1. orthorhombic vanadium tungsten selenide (VWSe<sub>4</sub>) in Pmmn, #59: r²SCAN+rVV10 net magnetic moment μ 0.0 μB/atom
2. tetragonal Nb-Ir compound NbIr<sub>2</sub> in I4<sub>1</sub>/amd, #141: r²SCAN net magnetic moment μ 0.0 μB/atom
3. monoclinic lutetium bismuth tantalum oxide (Lu<sub>8</sub>Bi<sub>7</sub>TaO<sub>32</sub>) in C2, #5: r²SCANh net magnetic moment μ 0.0 μB/atom
4. orthorhombic MgSiN2 in Pna21: HSE06 net magnetic moment μ 0.0 μB/atom
5. orthorhombic aluminum hafnium tantalum oxide (Al<sub>7</sub>HfTa<sub>16</sub>O<sub>48</sub>) in Fmmm, #69: r²SCAN net magnetic moment μ 0.0 μB/atom
6. Cu3Au-type MnPd<sub>3</sub>: r²SCAN (remark: the magnetic order is undecided) net magnetic moment μ 0.0 μB/atom
7. MgSnO3 in R3c: r²SCAN net magnetic moment μ 0.0 μB/atom
8. Ruddlesden-Popper distrontium titanate: PBE0 net magnetic moment μ 0.0 μB/atom
9. rutile ruthenium oxide: r²SCAN net magnetic moment μ 0.0 μB/atom
10. Cr2TeO6 in P42/mnm: r²SCAN+rVV10 net magnetic moment μ 0.0 μB/atom
11. orthorhombic yttrium aluminum molybdenum oxide (Y<sub>11</sub>Al<sub>20</sub>MoO<sub>48</sub>) in F222, #22: r²SCAN net magnetic moment μ 0.0 μB/atom
12. monoclinic Al<sub>2</sub>O<sub>11</sub>Te<sub>4</sub> in P2<sub>1</sub>/c, #14: r²SCANh net magnetic moment μ 0.0 μB/atom
13. orthorhombic magnesium chromate(VI) in Cmcm, #63: r²SCAN+U net magnetic moment μ 0.0 μB/atom
14. Ca2IrSi in Amm2: r²SCAN net magnetic moment μ 0.0 μB/atom
15. NaNd2OsO6 in P21/c: r²SCAN+rVV10 (remark: 4f moments left out) net magnetic moment μ 0.0 μB/atom
16. orthorhombic plutonium ruthenium boride (PuRuB<sub>2</sub>) in Pnma, #62: r²SCAN net magnetic moment μ 1.1 μB/atom
17. orthorhombic zirconium antimonide (Zr<sub>5</sub>Sb<sub>3</sub>) in Pnma, #62: r²SCAN+rVV10 net magnetic moment μ 0.0 μB/atom
18. tetragonal copper molybdenum oxide (Cu<sub>2</sub>MoO<sub>4</sub>) in I4<sub>1</sub>/amd, #141: HSEsol net magnetic moment μ 0.0 μB/atom
19. ScCoGe2 in Pbam: r²SCAN net magnetic moment μ 0.0 μB/atom
20. tetragonal Ba-Pt-Bi compound BaPtBi<sub>2</sub> in P4/nmm, #129: r²SCAN+rVV10 net magnetic moment μ 0.0 μB/atom
21. MoCo in R-3m: r²SCAN (remark: the magnetic order is undecided) net magnetic moment μ 0.6 μB/atom
22. B2 MnV: r²SCAN net magnetic moment μ 0.1 μB/atom
23. monoclinic manganese gallium fluoride (MnGa<sub>2</sub>F<sub>6</sub>) in C2/c, #15: r²SCAN+U net magnetic moment μ 0.0 μB/atom
24. orthorhombic Cu<sub>2</sub>GeSSe<sub>2</sub> in Imm2, #44: r²SCAN+rVV10 net magnetic moment μ 0.0 μB/atom
25. tetragonal zirconium nitride (Zr<sub>2</sub>N) in P4<sub>2</sub>/mnm, #136: GGA-PBEsol net magnetic moment μ 0.0 μB/atom
26. triclinic As<sub>8</sub>Cd<sub>7</sub>MoSb<sub>8</sub>Sn<sub>8</sub> in P1, #1: r²SCANh net magnetic moment μ 0.0 μB/atom
27. hexagonal As<sub>2</sub>O<sub>6</sub>Sr in P6<sub>3</sub>/mcm, #193: r²SCAN net magnetic moment μ 0.0 μB/atom
28. rhombohedral Bi<sub>6</sub>O<sub>12</sub>Se in R-3, #148: r²SCAN+rVV10 net magnetic moment μ 0.0 μB/atom
29. Nb2Cu in I4/mmm: r²SCAN net magnetic moment μ 0.0 μB/atom
30. CdZnS2 in I-42d: r²SCAN net magnetic moment μ 0.0 μB/atom
31. rhombohedral strontium lead nickel oxide (Sr<sub>3</sub>PbNiO<sub>6</sub>) in R-3c, #167: r²SCAN net magnetic moment μ 0.0 μB/atom
32. monoclinic CaO<sub>16</sub>S<sub>16</sub>Zn<sub>31</sub> in C2, #5: r²SCANh net magnetic moment μ 0.0 μB/atom